Zr₃CN₂ (space group C2/m, no. 12)
functional: GGA-PBE
electronic density of states near the Fermi level (within about 0.4 eV): 0.294 states/eV per atom

LiVS2 (space group C2/m)
functional: GGA-PBEsol
electronic density of states near the Fermi level (within about 0.4 eV): 0.557 states/eV per atom
largest local spin magnetic moment μ_spin: 1.040 μB

TiMoSe₂Te₂ (space group Pm, no. 6), at 1.5 GPa
functional: LDA
electronic density of states near the Fermi level (within about 0.4 eV): 0.640 states/eV per atom

NbRu₁₁ (space group R32, no. 155)
functional: GGA-PBEsol
electronic density of states near the Fermi level (within about 0.4 eV): 0.943 states/eV per atom

Be₁₂V (space group I4/mmm, no. 139), +0.5% biaxial strain in the (001) plane
functional: GGA-PBEsol
electronic density of states near the Fermi level (within about 0.4 eV): 0.232 states/eV per atom
electron spin polarization in an energy window around EF: -0.09 %
largest local spin magnetic moment μ_spin: 0.347 μB
energy difference ΔE with respect to the unstrained lattice: 0.352 meV per atom
mean in-plane stress σ∥ (positive = tensile): 1.697 GPa

Ge7C (space group P3m1), +3% shear strain between [0001] and [1-100]
functional: GGA-PBEsol
remark: doubtful
electronic density of states near the Fermi level (within about 0.4 eV): 0.126 states/eV per atom

LaPt₂B (space group P6₂22, no. 180), +4.5% biaxial strain in the (0001) plane
functional: r²SCAN
electronic density of states near the Fermi level (within about 0.4 eV): 0.354 states/eV per atom

K₃TaBi₂O₉ (space group P4/mmm, no. 123)
functional: GGA-PBEsol
remark: doubtful
electronic density of states near the Fermi level (within about 0.4 eV): 0.175 states/eV per atom

Hf₂Ta (space group P3m1, no. 156), on the lattice of Ti2Ta
functional: GGA-PBEsol
electronic density of states near the Fermi level (within about 0.4 eV): 1.282 states/eV per atom

SnGe₂Sb₂S₆ (space group R3m, no. 160)
functional: optB88-vdW
electronic density of states near the Fermi level (within about 0.4 eV): 0.202 states/eV per atom

ordered Mo₂Se₀.₅S₀.₅ (space group P3m1, no. 156)
functional: rev-vdW-DF2
electronic density of states near the Fermi level (within about 0.4 eV): 0.827 states/eV per atom

W3NbO8 (space group P2/m)
functional: r²SCAN
electronic density of states near the Fermi level (within about 0.4 eV): 0.375 states/eV per atom